| crystal | symmetry | case | theory | remark | surface energy [J/m2] | measured |
|---|---|---|---|---|---|---|
| Zr<sub>6</sub>C<sub>5</sub> | C2/m | (131) slab | r²SCAN | - | 1.82 | - |
| γ-BaAlF5 | P21 | (120) surface | r2SCAN+rVV10 | - | 0.62 | - |
| CuAs | P63/mmc | (0001) surface | r²SCAN | - | 0.67 | - |
| Mg8ZnN6 | P63/mcm | (11-20) surface | r²SCAN | - | 1.40 | - |
| TbMoO4F | P21/c | (001) surface | r²SCAN | - | 0.66 | - |
| ordered Hf<sub>0.125</sub>Zr<sub>0.875</sub> | Immm | (101) slab | r²SCAN | - | 1.92 | - |
| Sb<sub>2</sub>Te<sub>2</sub>S | Pnma | (301) slab | r2SCAN+rVV10 | perhaps lowered by a distortion | 0.33 | - |
| Zr<sub>12</sub>Tl<sub>3</sub>Sn | Pmmm | (101) slab | r²SCAN | - | 1.63 | - |
| PuNbO<sub>4</sub> | C2/c | (010) slab | r²SCAN | - | 0.70 | - |
| Ca<sub>3</sub>AsP<sub>2</sub> | P-62m | (11-20) slab | r2SCAN+rVV10 | - | 0.92 | - |
| Ba<sub>4</sub>SrBi<sub>3</sub>O<sub>12</sub> | Im-3m | (310) slab | r²SCAN | - | 0.74 | - |
| RbNbS3 | Cmc21 | (110) surface | r²SCAN | - | 0.11 | - |
| Tm<sub>5</sub>Co<sub>2</sub>Au | I4/mcm | (101) slab | r²SCAN | - | 1.22 | - |
| HgIn<sub>4</sub>Te<sub>3</sub> | P2/c | (10-1) slab | r²SCAN | - | 0.23 | - |
| fcc Zn | - | (110) slab | r²SCAN | - | 0.70 | Zn (P63/mmc): mean surface energy = 0.83 J/m² (solid-vapor, at the melting point) |
| KTb<sub>2</sub>CuSe<sub>4</sub> | Cmcm | (131) slab | r²SCAN | - | 0.54 | - |
| ordered CdSe<sub>0.5</sub>S<sub>0.5</sub> | R3m | (11-20) slab | r²SCAN | - | 0.39 | - |
| PdPtB | Fdd2 | (100) surface | r²SCAN | - | 1.53 | - |
| In<sub>3</sub>SnO<sub>6</sub> | R-3 | (21-31) slab | r²SCAN | - | 0.64 | - |
| CsBeBr<sub>3</sub> | R3m | (01-15) slab | r2SCAN+rVV10 | - | 0.15 | - |
| BaY<sub>2</sub>F<sub>8</sub> | C2/m | (001) slab | r²SCAN | - | 0.62 | - |
| La<sub>5</sub>Ni<sub>2</sub>Al<sub>3</sub> | Cmcm | (110) slab, treated as non-magnetic | r²SCAN | - | 0.89 | - |
| Ta<sub>2</sub>Ge | Pnma | (210) slab | r²SCAN | - | 2.09 | - |
| Na<sub>13</sub>Cd<sub>3</sub> | Amm2 | (031) slab | r2SCAN+rVV10 | - | 0.32 | - |
| B1 InN | - | (210) slab | r²SCAN | - | 1.36 | - |
| Mo<sub>3</sub>B | Cmcm | (011) slab | r²SCAN | - | 3.03 | - |
| Ti2Ni2In | P42/mnm | (212) surface, no spin | r²SCAN | - | 1.93 | - |
| YAlC | Cmcm | (021) slab | r2SCAN+rVV10 | - | 1.74 | - |
| In2GeTe | I-42d | (110) surface | r2SCAN+rVV10 | - | 0.56 | - |
| Ca<sub>3</sub>Sn<sub>2</sub>O<sub>7</sub> | Cmc2<sub>1</sub> | (110) slab | r2SCAN+rVV10 | - | 1.47 | - |
| cubic antiperovskite K<sub>3</sub>AuO | - | (110) slab | r²SCAN | - | 0.32 | - |
| Sb(N<sub>3</sub>)Cl<sub>4</sub> | P2<sub>1</sub>/c | (10-1) slab | r2SCAN+rVV10 | - | 0.11 | - |